{"formula": "NaCa3Nb4O12", "sg": "Pm, monoclinic", "xc": "r2SCAN", "bulk modulus K [GPa]": 171}
{"formula": "NiH10As4O16", "sg": "P-1, triclinic", "xc": "r²SCAN+U+rVV10", "G-modulus [GPa]": 16, "E-modulus [GPa]": 41}
{"formula": "RbTe2O6", "sg": "Fd-3m, cubic", "xc": "r2SCAN", "mass per unit volume [g/cm^3]": 5.18, "decomposition energy (negative if stable) [meV/atom]": 15, "atomization energy per atom [eV atom⁻¹]": 3.74, "D(EF) [per eV per atom]": 0.04}
{"formula": "LiMgIn3P4", "sg": "I222, orthorhombic", "case": "bands: hse06, direction: fastest, kelvin: 300, field: 100, length: 50", "xc": "ensemble Monte Carlo (on r²SCAN's valleys corrected by HSE06)", "peak electron drift velocity [10⁷ cm/s]": 1.95, "E-field to attain 90% of max. electron velocity [kV/cm]": 18, "field strength at which the electron drift velocity vd peaks [kV/cm]": 26, "electron drift velocity reduction from E_peak to 2E_peak [%]": 24, "electron drift velocity under an applied field of 100 kV/cm [10⁷ cm/s]": 1.10, "electron ⟨E⟩ at 100 kV/cm [eV]": 0.528}
{"formula": "Ge2W2Mo3N4Te6S2", "sg": "P3, trigonal", "xc": "HSE06", "calculated band-gap energy [eV]": 1.55}
{"formula": "ordered KGa0.5Al0.5Sn2", "sg": "Cc, monoclinic", "case": "temperature: 600, bands: hse06, carriers: holes, doping: 19", "xc": "AMSET without the carriers' screening of phonons (r²SCAN's bands fitted to HSE06's, with spin-orbit coupling)", "fraction of hole scattering due to polar phonons in the pure crystal at 600 K [%]": 73, "polar optical phonon scattering rate of holes in the pure crystal at 600 K [per ps]": 18.9, "electrical conductivity σ computed with AMSET for 10¹⁹ cm⁻³ hole doping at 600 K [S/cm]": 278, "Seebeck coefficient calculated with AMSET at 600 K and a hole concentration of 10¹⁹ cm⁻³ [uV/K]": 314}
{"formula": "ordered Hg0.125Cd0.875S2", "sg": "R-3, rhombohedral", "case": "temperature: 900, bands: hse06, carriers: electrons, doping: 19", "xc": "derived from AMSET without the carriers' screening of phonons (r²SCAN's bands fitted to HSE06's, with spin-orbit coupling), and from the phonons' Boltzmann equation (r²SCAN+rVV10)", "ZT_max (n-type, T = 900 K, κph scaled from 300 K)": 0.33}
{"formula": "V3B4", "sg": "P-4m2, tetragonal", "xc": "r2SCAN", "bulk modulus K [GPa]": 295}